Formula	Symmetry	Case	Method	Result
Mg2Zn6Se3STe4	Fmm2	-	HSE06	average volume per atom 26 A^3/atom
A15 V3Au	Pm-3n	Sc substituting for V, 1 in 24	PBEsol	substitution energy -0.1 eV
BaSrIr2Rh4In8	P2/m	-	HSE06	calculated band gap 0.0 eV
rhombohedral FeIr$_{2}$Pd	R$\bar{3}$m	-	HSE06	calculated band gap 0.0 eV